Calculated properties

formula; space group; system; experiment; functional; remark; result
Ta2Nb2CrN5; C2/m; -; -; DFT-PBEsol; -; "N(E) within ~0.2 eV of EF 0.408 states/eV per atom; DOS spin polarization near EF 4.00 %; max. atomic spin moment ms 2.378 μ_B"
NbRuCoAl; P4mm; (001) in-plane biaxial strain of -2.4%, no out-of-plane cell relaxation; -; DFT-PBEsol; -; "N(E) within ~0.2 eV of EF 0.761 states/eV per atom; average vF 2.882 10⁵ m/s; strain energy Es 25.75 meV atom⁻¹; mean in-plane stress (negative in compression) -12.51 GPa"
K2YAgBr6; Fm-3m; -; -; PW91; -; calculated direct gap Eg,dir 3.660 eV
Pb4SeS3; Pm-3m; +1.2% biaxial strain in the (001) plane; -; PET-OMat-S (machine-learned potential); -; volume per atom 28.5 A^3/atom
Sn2Si3Ge5; Cm; +1.2% biaxial strain in the (100) plane; -; DFT-PBEsol; -; "maximum first-shell bond length around silicon 2.602 Å; strain along the (100) plane normal -0.662 %"
In3PAs2; Pmm2; -; -; DFT-r2SCAN; -; electron effective mass 0.03 m₀
ordered Mg0.25Zn0.75O; Amm2; -; -; DFT-PBEsol; -; volume per atom 12.4 A^3/atom
In2Ga4AlP7; Imm2; -; -; DFT-PBEsol; -; electron effective mass 0.28 m₀
ordered W0.5Mo0.5S0.5Se1.5; P3m1; (0001) in-plane biaxial strain of +2%, no out-of-plane cell relaxation; -; GFN1-xTB (tight binding); -; "strain energy Es 8.604 meV atom⁻¹; mean in-plane stress (negative in compression) 3.518 GPa"
GaSb; F-43m; in the unit cell of InSb; unstrained GaSb (zincblende, F-43m): bulk modulus 57 GPa; optB88-vdW; -; bulk modulus B 17 GPa
HfZrN2; P4/mmm; -; -; DFT-r2SCAN; -; lowest ω_opt(Γ) (< 0 if imaginary) 175.9 cm^-1
YScTa2O8; P2; +1.6% uniaxial strain parallel to [010]; -; DFT-PBEsol; -; "a-axis length 4.927 Å; unit cell dimension b 5.741 Å; c-axis length 5.172 Å; mass per unit volume 7.088 g/cm³; mean nearest-neighbor separation 1.966 Å; minimum first-shell coordination distance d_min of Y 2.185 Å"
ordered Ni3Ge0.5Si0.5; P4/mmm; -2% isotropic strain within the (001) plane; -; PET-OMAD-S (machine-learned potential); -; volume per atom 10.4 A^3/atom
ordered Sn0.5Ge0.5Se0.5Te0.5; R3m; under +3.38% shear between [0001] and [1-100]; -; DFT-PBE; doubtful: the gap is so narrow that the bands may be inverted; electron effective mass 0.17 m₀
LaB6; Pm-3m; -; a = 4.155 Å (294 K), density 4.76 g/cm³ (cubic, 298 K); DFT-r2SCAN; -; "a-axis length 4.152 Å; mass per unit volume 4.726 g/cm³; mean nearest-neighbor separation 1.859 Å; minimum first-shell coordination distance d_min of La 3.051 Å; maximum first-shell bond length around lanthanum 3.051 Å"
C; -; sheet, εyy = +2%, other strain components zero, y in-plane and ⊥ shortest lattice vector; -; PET-OMAD-S (machine-learned potential); without LO-TO splitting; highest Γ-point phonon frequency 1530 cm^-1
Sr4RuFeO8; Cmmm; -; -; DFT-r2SCAN; -; max. atomic spin moment ms 4.020 μ_B
MoRu2Al; Fm-3m; -; -; DFT-PBE; -; formation energy per atom -0.30 eV atom⁻¹
ZrTi2TaSi8; C222; -; -; DFT-PBE; -; formation energy per atom -0.52 eV atom⁻¹
SnSi2; P6/mmm; -; -; r2SCAN+D3(BJ); -; formation energy per atom 0.55 eV atom⁻¹
YLuTaNbO8; P2; -; -; DFT-r2SCAN; doubtful; electron effective mass 3.88 m₀
Al4ZrC4; P-3m1; -; -; DFT-PBEsol; doubtful: it includes the strain energy of another functional's geometry; formation energy per atom -0.28 eV atom⁻¹
LiInO2; R-3m; -; -; PBE0@PBE; -; calculated direct gap Eg,dir 4.724 eV
YSc4N5; I4/m; +2% biaxial strain in the (110) plane; -; DFT-HSE06; -; calculated band gap 0.89 eV